DFT results

With PBEsol on r2SCAN+rVV10 geometries, we obtain for a freestanding (110)-oriented ZrO2 thin film 5 cation layers thick, cut from the ferroelectric orthorhombic Pca2_1 phase (polar along c, both faces bare) (remark: not checked against measurements) a surface energy (mean of both faces) of 1.64 J/m2, an energy relative to the bulk monoclinic (P21/c) phase of 811.8 meV per cation, an energy of the crystal that it was cut from relative to the bulk monoclinic (P21/c) phase of 52.3 meV per cation and a magnitude of the difference between its faces' vacuum levels of 0.13 eV. With r2SCAN on r2SCAN+rVV10 geometries, we obtain for an unsupported 8-cation-layer Hf0.5Zr0.5O2 (110) slab cleaved from the monoclinic P21/c phase (alternating Hf/Zr layers, coverage of 2 H2O per 38 Å² surface cell on each side) (remark: the same calculation in r2SCAN+rVV10 missed its lab check) a surface energy (mean of both faces, relative to the crystal and free H2O at 0 K) of 0.18 J/m2 and an energy change from the bare film (per H2O taken up, negative if favorable) of -1.666 eV. Calculations on an unsupported 6-cation-layer HfO2 (010) slab cleaved from the monoclinic P21/c phase (HCl adsorbed on both faces, 2 per 26 Å² on each) with HSE06 on r2SCAN+rVV10 geometries (remark: not checked against measurements) yield a surface energy (mean of both faces, relative to the crystal and free HCl at 0 K) of -0.01 J/m2, an energy relative to the bulk monoclinic (P21/c) phase and free HCl at 0 K of -2.5 meV per cation and an energy change from the bare film (per HCl taken up, negative if favorable) of -1.184 eV.